Computed values

crystal  space group  system  theory  remark  surface energy σ [J m⁻²]
trigonal PdMgTeO6  P321  (10-11)-oriented surface  r²SCAN  may be polar  1.30
rhombohedral In2Ba2Te3  R-3m  (10-17)-oriented surface  r2SCAN+rVV10  -  0.34
SrMgCdP2  Cm  (201) surface  PBEsol  -  0.57
hexagonal TcBaO3  P6_3/mmc  (20-21)-oriented surface  r²SCAN  -  1.19
2H-tantalum(IV) selenide  P6_3/mmc  (0001)-oriented surface  r2SCAN+rVV10  -  0.19
MgAlB4  P6/mmm  (0001) surface  r2SCAN+rVV10  -  2.11
orthorhombic Re2MoB  Cmcm  (011)-oriented surface  PBEsol  -  3.65
HfZr4Ge3  I4/mcm  (101) surface  r²SCAN  -  1.74
orthorhombic VCuS3  Pnma  (001)-oriented surface  r²SCAN  -  0.12
CsYTe4  P4/nmm  (110) surface  r2SCAN+rVV10  -  0.32
monoclinic Ga3Y14NaS12  Cm  (101)-oriented surface  r²SCAN  -  0.86
hexagonal Zn2Rh3Ca  P6/mmm  (11-20)-oriented surface  PBEsol  -  1.64
triclinic Sn7HfMg8Ag8K8O32  P1  (100)-oriented surface  r2SCAN+rVV10  -  1.00
cubic diarsenic trisulfide (As4S6)  Fd-3m  (411)-oriented surface  r2SCAN+rVV10  -  0.09
monoclinic Na2Ba4O10  C2/m  (10-2)-oriented surface  r²SCAN  -  0.41
cubic SnIr2Nb3O  Fd-3m  (210)-oriented surface  r²SCAN  -  1.93
trigonal Al3Pt2  P-3m1  (01-11)-oriented surface  r²SCAN  -  1.34
hexagonal Hf2Sc3Si3  P6_3/mcm  (0001)-oriented surface  r²SCAN  -  1.69
orthorhombic Pt2NiV  Pmmn  (121)-oriented surface, nonmagnetic calculation  r²SCAN  -  2.37
rhombohedral BiYO3  R3c  (10-10)-oriented surface  r²SCAN  -  0.95
monoclinic MoW3N6  P2_1  (013)-oriented surface  r²SCAN  -  2.27
orthorhombic Pd3Ta  Pmmn  (012)-oriented surface  r²SCAN  -  2.12
monoclinic Al2MnO5  C2/c  (001)-oriented surface  r²SCAN  -  1.76
monoclinic GaCuSi2O6  C2/c  (11-1)-oriented surface  r²SCAN  -  1.04